DFT results

r2SCAN+rVV10 predicts that a slab of Pca2_1 HfO2(111) in contact on both sides with the (111) surface of short-circuited palladium electrodes (sharp-interface monodomain model, 6 cation planes, fcc Pd strained to the film's in-plane cell, cubic fluorite reference for P) (remark: this method missed its lab check; includes any change in the interface's bonding) has a change in the interfacial barrier E_C − E_F on ferroelectric switching (P away from minus toward the electrode) of 0.17 eV and a λ_eff of the electrode/film interface of 0.025 Å.
r2SCAN+rVV10 predicts that a shorted capacitor of polar (Pca21) HfO2 (111) between Ru(0001) electrodes (10 cation planes thick, hcp Ru strained to fit the film, abrupt single-domain model, polarization counted from cubic fluorite) (remark: this method missed its lab check; includes any change in the interface's bonding) has a change in the interfacial barrier E_C − E_F on ferroelectric switching (P away from minus toward the electrode) of -0.30 eV and a λ_eff of the electrode/film interface of -0.039 Å.
LDA on r2SCAN+rVV10 geometries predicts that a shorted capacitor of polar (Pca21) Hf0.5Zr0.5O2 (001) between Si-ended CoSi2(001) electrodes (8 cation planes thick, ordered alloy, fluorite-type CoSi2 strained to fit the film, abrupt single-domain model, polarization counted from cubic fluorite, with 1 O added for each outermost cation at its top interface, at the top electrode) (remark: the same calculation in r2SCAN+rVV10 missed its lab check; the electrode is strained by up to 5.1%; an electrode reconstructed; includes any change in the interface's bonding) has a change in the interfacial barrier E_C − E_F on ferroelectric switching (P away from minus toward the electrode) of 0.25 eV.
TASK on r2SCAN+rVV10 geometries predicts that a shorted capacitor of polar (Pca21) Hf0.5Zr0.5O2 (001) between RuAl(110) electrodes (8 cation planes thick, ordered alloy, CsCl-type RuAl strained to fit the film, abrupt single-domain model, polarization counted from cubic fluorite, with 1 O removed for each outermost cation at its top interface, at the bottom electrode) (remark: the same calculation in r2SCAN+rVV10 missed its lab check; includes any change in the interface's bonding) has a change in the interfacial barrier E_C − E_F on ferroelectric switching (P away from minus toward the electrode) of -0.40 eV.
PBEsol on r2SCAN+rVV10 geometries gives a tetragonal PbZr0.5Ti0.5O3(001) thin film (space group P4mm) with nickel (001) top and bottom electrodes shorted together (16 cation planes thick, ending in (Zr,Ti)O2 below and PbO above, ordered alloy, fcc Ni strained to fit the film, single domain, at the bottom electrode) (remark: the same calculation in r2SCAN+rVV10 missed its lab check; an interface reacted; carriers spilled into the film in r2SCAN+rVV10, so barriers and fields reflect a pinned band edge, not the interface; includes any change in the interface's bonding) a change in the interfacial barrier E_C − E_F on ferroelectric switching (P away from minus toward the electrode) of 1.49 eV.
RPBE on r2SCAN+rVV10 geometries predicts that a short-circuited RhAl(110)/wurtzite ZnO(0001)/RhAl(110) capacitor (thickness = 8 cation planes, misfit strain applied to the CsCl-type RhAl electrodes, abrupt interfaces and a single domain assumed) (remark: the same calculation in r2SCAN+rVV10 missed its lab check; the electrode is strained by up to 6.0%; carriers spilled into the film in r2SCAN+rVV10, so barriers and fields reflect a pinned band edge, not the interface; includes any change in the interface's bonding) has a change in the interfacial barrier E_C − E_F on ferroelectric switching (P away from minus toward the electrode) of -1.09 eV.
PBEsol with a finer k-mesh on r2SCAN+rVV10 geometries gives (001)-oriented polar orthorhombic HfO2 (space group Pca2_1) between short-circuited titanium-terminated TiN(111) electrodes (8 cation planes thick, rock-salt TiN strained to fit the film, abrupt single-domain model, polarization counted from cubic fluorite, with 1/2 O added for each outermost cation at its top interface, at the top electrode) (remark: the same calculation in r2SCAN+rVV10 missed its lab check; includes any change in the interface's bonding) a change in the interfacial barrier E_C − E_F on ferroelectric switching (P away from minus toward the electrode) of 0.09 eV.
r2SCAN+rVV10 gives an orthorhombic (Pca2_1) Hf0.5Zr0.5O2(001) ferroelectric capacitor with Rh(110) electrodes at zero bias (monodomain ordered-alloy ferroelectric 8 cation layers thick, fcc Rh constrained to its in-plane lattice, abrupt interfaces, polarization with respect to Fm-3m fluorite) (remark: this method missed its lab check; includes any change in the interface's bonding) a change in the interfacial barrier E_C − E_F on ferroelectric switching (P away from minus toward the electrode) of -0.40 eV and a λ_eff of the electrode/film interface of -0.029 Å.
TASK on r2SCAN+rVV10 geometries gives (001)-oriented polar orthorhombic Hf0.5Zr0.5O2 (space group Pca2_1) between short-circuited titanium-terminated TiN(111) electrodes (8 cation planes thick, ordered alloy, rock-salt TiN strained to fit the film, single domain, polarization counted from cubic fluorite, with Al in place of all the outermost cations and 1/2 O removed for each outermost cation at its top interface, at the bottom electrode) (remark: the same calculation in r2SCAN+rVV10 missed its lab check; an interface reacted; includes any change in the interface's bonding) a change in the interfacial barrier E_C − E_F on ferroelectric switching (P away from minus toward the electrode) of 0.59 eV.
TASK on r2SCAN+rVV10 geometries predicts that an orthorhombic (Pca2_1) ZrO2(001) ferroelectric capacitor with Mo(110) electrodes at zero bias (8 cation planes thick, bcc Mo strained to fit the film, abrupt single-domain model, polarization counted from cubic fluorite, with 1/2 N added for each outermost cation at its top interface, at the top electrode) (remark: the same calculation in r2SCAN+rVV10 missed its lab check; includes any change in the interface's bonding) has a change in the interfacial barrier E_C − E_F on ferroelectric switching (P away from minus toward the electrode) of 0.78 eV.
LDA on r2SCAN+rVV10 geometries gives a shorted capacitor of polar (Pca21) ZrO2 (111) between Ru(0001) electrodes (6 cation planes thick, hcp Ru strained to fit the film, abrupt single-domain model, polarization counted from cubic fluorite, with 1/2 H added for each outermost cation at its top interface, at the top electrode) (remark: the same calculation in r2SCAN+rVV10 missed its lab check; includes any change in the interface's bonding) a change in the interfacial barrier E_C − E_F on ferroelectric switching (P away from minus toward the electrode) of -0.03 eV.
RPBE on r2SCAN+rVV10 geometries predicts that a shorted capacitor of polar (Pca21) HfO2 (001) between V-ended VN(111) electrodes (8 cation planes thick, rock-salt VN strained to fit the film, abrupt single-domain model, polarization counted from cubic fluorite) (remark: the same calculation in r2SCAN+rVV10 missed its lab check; includes any change in the interface's bonding) has a change in the interfacial barrier E_C − E_F on ferroelectric switching (P away from minus toward the electrode) of -0.49 eV.
r2SCAN+rVV10 predicts that an orthorhombic (Pca2_1) Hf0.5Zr0.5O2(001) ferroelectric capacitor with Mo(110) electrodes at zero bias (8 cation planes thick, ordered alloy, bcc Mo strained to fit the film, abrupt single-domain model, polarization counted from cubic fluorite, with 1/6 O added for each outermost cation at its top interface, at the bottom electrode) (remark: this method missed its lab check; includes any change in the interface's bonding) has a change in the interfacial barrier E_C − E_F on ferroelectric switching (P away from minus toward the electrode) of -0.02 eV and a λ_eff of the electrode/film interface of -0.002 Å.
RPBE on r2SCAN+rVV10 geometries predicts that a short-circuited Mo(110)/wurtzite Al0.67Sc0.33N(0001)/Mo(110) capacitor (8 cation planes thick, ordered alloy with zigzag chains of the rarer cation, bcc Mo strained to fit the film, abrupt single-domain model, with Ta in place of the metal of the electrode's first plane at its top interface, at the top electrode) (remark: the same calculation in r2SCAN+rVV10 missed its lab check; includes any change in the interface's bonding) has a change in the interfacial barrier E_C − E_F on ferroelectric switching (P away from minus toward the electrode) of -0.66 eV.
TASK on r2SCAN+rVV10 geometries gives a short-circuited Pt(111)/wurtzite Al0.67Sc0.33N(0001)/Pt(111) capacitor (8 cation planes thick, ordered alloy with zigzag chains of the rarer cation, fcc Pt strained to fit the film, single domain, with 1/3 F added for each outermost cation at its top interface, at the bottom electrode) (remark: the same calculation in r2SCAN+rVV10 missed its lab check; an interface reacted; includes any change in the interface's bonding) a change in the interfacial barrier E_C − E_F on ferroelectric switching (P away from minus toward the electrode) of -0.48 eV.
PBEsol with a finer k-mesh on r2SCAN+rVV10 geometries predicts that an orthorhombic (Pca2_1) HfO2(001) ferroelectric capacitor with W(110) electrodes at zero bias (8 cation planes thick, bcc W strained to fit the film, abrupt single-domain model, polarization counted from cubic fluorite, with 1/2 O added and 1/2 H added for each outermost cation at its top interface, at the bottom electrode) (remark: the same calculation in r2SCAN+rVV10 missed its lab check; includes any change in the interface's bonding) has a change in the interfacial barrier E_C − E_F on ferroelectric switching (P away from minus toward the electrode) of -0.52 eV.
spin-polarized r2SCAN+rVV10 on geometries relaxed without spin gives a shorted capacitor of polar (Pca21) Hf0.5Zr0.5O2 (001) on Ti-ended TiN(111) and under Mo(110) (8 cation planes thick, ordered alloy, rock-salt TiN and bcc Mo strained to fit the film, abrupt single-domain model, polarization counted from cubic fluorite, at the bottom electrode) (remark: the same calculation in r2SCAN+rVV10 missed its lab check; includes any change in the interface's bonding) a change in the interfacial barrier E_C − E_F on ferroelectric switching (P away from minus toward the electrode) of 0.61 eV.
PBEsol on r2SCAN+rVV10 geometries predicts that a tetragonal PbZr0.5Ti0.5O3(001) film (space group P4mm) between two short-circuited SrO-terminated SrVO3(001) electrodes (film 17 cation planes thick, (Zr,Ti)O2 termination, ordered-alloy model, SrVO3 (cubic perovskite) strained to fit the film, abrupt monodomain interfaces) (remark: the same calculation in r2SCAN+rVV10 missed its lab check; sensitive to spin; carriers spilled into the film in r2SCAN+rVV10, so barriers and fields reflect a pinned band edge, not the interface; includes any change in the interface's bonding) has a change in the interfacial barrier E_C − E_F on ferroelectric switching (P away from minus toward the electrode) of 1.67 eV.
LDA on r2SCAN+rVV10 geometries gives a shorted capacitor of wurtzite AlN (0001) between Ti-ended TiN(111) electrodes (8 cation planes thick, rock-salt TiN strained to fit the film, abrupt single-domain model, with 1/3 N removed for each outermost cation at its top interface, at the bottom electrode) (remark: the same calculation in r2SCAN+rVV10 missed its lab check; sensitive to spin; includes any change in the interface's bonding) a change in the interfacial barrier E_C − E_F on ferroelectric switching (P away from minus toward the electrode) of -0.24 eV.
PBEsol with a finer k-mesh on r2SCAN+rVV10 geometries gives (0001)-oriented wurtzite Al0.67Sc0.33N between short-circuited titanium-terminated TiN(111) electrodes (8 cation planes thick, ordered alloy with zigzag chains of the rarer cation, rock-salt TiN strained to fit the film, abrupt single-domain model, with Sc in place of all the outermost cations at its top interface, at the top electrode) (remark: the same calculation in r2SCAN+rVV10 missed its lab check; the electrode is strained by up to 5.6%; carriers spilled into the film in r2SCAN+rVV10, so barriers and fields reflect a pinned band edge, not the interface; includes any change in the interface's bonding) a change in the interfacial barrier E_C − E_F on ferroelectric switching (P away from minus toward the electrode) of -1.76 eV.
RPBE on r2SCAN+rVV10 geometries predicts that (001)-oriented polar orthorhombic Hf0.5Zr0.5O2 (space group Pca2_1) between short-circuited tantalum-terminated TaN(111) electrodes (8 cation planes thick, ordered alloy, rock-salt TaN strained to fit the film, abrupt single-domain model, polarization counted from cubic fluorite, with 1/2 F added for each outermost cation at its top interface, at the top electrode) (remark: the same calculation in r2SCAN+rVV10 missed its lab check; an electrode reconstructed; includes any change in the interface's bonding) has a change in the interfacial barrier E_C − E_F on ferroelectric switching (P away from minus toward the electrode) of 0.45 eV.
TASK on r2SCAN+rVV10 geometries gives an MFM capacitor of P4mm-phase PbZr0.5Ti0.5O3 (001) with its O-terminated IrO2(101) top and bottom electrodes shorted (11 cation planes thick, ending in PbO, ordered alloy, rutile IrO2 strained to fit the film, single domain) (remark: the same calculation in r2SCAN+rVV10 missed its lab check; the electrode is strained by up to 5.9%; an interface reacted; includes any change in the interface's bonding) a change in the interfacial barrier E_C − E_F on ferroelectric switching (P away from minus toward the electrode) of 0.60 eV.
PBEsol on r2SCAN+rVV10 geometries gives (001)-oriented polar orthorhombic Hf0.5Zr0.5O2 (space group Pca2_1) between short-circuited carbon-terminated TiC(111) electrodes (8 cation planes thick, ordered alloy, rock-salt TiC strained to fit the film, single domain, polarization counted from cubic fluorite) (remark: the same calculation in r2SCAN+rVV10 missed its lab check; an electrode reconstructed; an interface reacted; includes any change in the interface's bonding) a change in the interfacial barrier E_C − E_F on ferroelectric switching (P away from minus toward the electrode) of -0.48 eV.
r2SCAN+rVV10 predicts that (001)-oriented polar orthorhombic Hf0.5Zr0.5O2 (space group Pca2_1) between short-circuited oxygen-terminated RuO2(100) electrodes (8 cation planes thick, ordered alloy, rutile RuO2 strained to fit the film, abrupt single-domain model, polarization counted from cubic fluorite, with 1/2 O removed and 1/2 N added for each outermost cation at its top interface, at the bottom electrode) (remark: this method missed its lab check; an electrode reconstructed; sensitive to spin; includes any change in the interface's bonding) has a change in the interfacial barrier E_C − E_F on ferroelectric switching (P away from minus toward the electrode) of 1.86 eV and a λ_eff of the electrode/film interface of 0.245 Å.
LDA on r2SCAN+rVV10 geometries gives a tetragonal BaTiO3(001) thin film (space group P4mm) with platinum (001) top and bottom electrodes shorted together (17 cation planes thick, ending in BaO, fcc Pt strained to fit the film, abrupt single-domain model, with Pb in place of all the outermost cations at its top interface, at the bottom electrode) (remark: the same calculation in r2SCAN+rVV10 missed its lab check; includes any change in the interface's bonding) a change in the interfacial barrier E_C − E_F on ferroelectric switching (P away from minus toward the electrode) of -0.38 eV.
r2SCAN+rVV10 gives a short-circuited W(111)/wurtzite Al0.86B0.14N(0001)/W(111) capacitor (single-domain ordered alloy film of 8 cation planes, less abundant cation in zigzag chains, atomically sharp contacts to bcc tungsten strained to the film) (remark: this method missed its lab check; includes any change in the interface's bonding) a change in the interfacial barrier E_C − E_F on ferroelectric switching (P away from minus toward the electrode) of 0.74 eV and a λ_eff of the electrode/film interface of 0.024 Å.
LDA on r2SCAN+rVV10 geometries gives a (001)-oriented ferroelectric PbZr0.5Ti0.5O3 film (P4mm) sandwiched between short-circuited cobalt-terminated CoAl(001) electrodes (17 cation planes thick, ending in PbO, ordered alloy, CsCl-type CoAl strained to fit the film, abrupt single-domain model) (remark: the same calculation in r2SCAN+rVV10 missed its lab check; sensitive to spin; a band edge may be pinned at the Fermi level; includes any change in the interface's bonding) a change in the interfacial barrier E_C − E_F on ferroelectric switching (P away from minus toward the electrode) of 0.77 eV.
LDA on r2SCAN+rVV10 geometries gives a shorted capacitor of wurtzite AlN (0001) between Pt(111) electrodes (8 cation planes thick, fcc Pt strained to fit the film, single domain, with 1/3 F added for each outermost cation at its top interface, at the top electrode) (remark: the same calculation in r2SCAN+rVV10 missed its lab check; an electrode reconstructed; an interface reacted; includes any change in the interface's bonding) a change in the interfacial barrier E_C − E_F on ferroelectric switching (P away from minus toward the electrode) of 0.19 eV.
PBEsol on r2SCAN+rVV10 geometries gives an orthorhombic (Pca2_1) HfO2(001) ferroelectric capacitor with Cr(110) electrodes at zero bias (8 cation layers thick, bcc Cr strained to match the film, single domain with abrupt interfaces, polarization relative to cubic fluorite) (remark: the same calculation in r2SCAN+rVV10 missed its lab check; the electrode is strained by up to 5.4%; sensitive to spin; includes any change in the interface's bonding) a change in the interfacial barrier E_C − E_F on ferroelectric switching (P away from minus toward the electrode) of -0.16 eV.
RPBE on r2SCAN+rVV10 geometries predicts that a short-circuited W(110)/wurtzite Al0.75Y0.25N(0001)/W(110) capacitor (film of 8 cation monolayers, minority cations ordered in zigzag chains, bcc W strained in-plane to the film, single-domain) (remark: the same calculation in r2SCAN+rVV10 missed its lab check; the electrode is strained by up to 5.4%; an interface reacted; includes any change in the interface's bonding) has a change in the interfacial barrier E_C − E_F on ferroelectric switching (P away from minus toward the electrode) of -0.80 eV.
PBEsol on r2SCAN+rVV10 geometries predicts that a (001)-oriented ferroelectric PbZr0.5Ti0.5O3 film (P4mm) sandwiched between short-circuited iridium-terminated IrAl(001) electrodes (17 cation planes thick, ending in PbO, ordered alloy, CsCl-type IrAl strained to fit the film, abrupt single-domain model) (remark: the same calculation in r2SCAN+rVV10 missed its lab check; the electrode is strained by up to 5.7%; includes any change in the interface's bonding) has a change in the interfacial barrier E_C − E_F on ferroelectric switching (P away from minus toward the electrode) of -0.05 eV.
PBEsol with a finer k-mesh on r2SCAN+rVV10 geometries predicts that a shorted capacitor of wurtzite Al0.86B0.14N (0001) between Ta-ended TaN(111) electrodes (8 cation planes thick, ordered alloy with zigzag chains of the rarer cation, rock-salt TaN strained to fit the film, single domain) (remark: the same calculation in r2SCAN+rVV10 missed its lab check; an interface reacted; includes any change in the interface's bonding) has a change in the interfacial barrier E_C − E_F on ferroelectric switching (P away from minus toward the electrode) of -0.08 eV.